crystal & symmetry & system & theory & result \\
\hline
Ba$_{3}$CdNb$_{2}$O$_{9}$ (barium cadmium niobate) & P$\bar{3}$m1 & - & r²SCAN & calculated smallest direct gap 3.60 eV \\
Cd$_{2}$IrY & Cmcm & (112) surface plane & r²SCAN & surface energy γ 1.1 J/m^2 \\
MnAlSiO5 & Pnnm & - & r2SCANh & ΔH$_{f}$ -2.9 eV per atom \\
YSc15In32O72 & P3 & - & HSE06 & calculated band gap 4.0 eV \\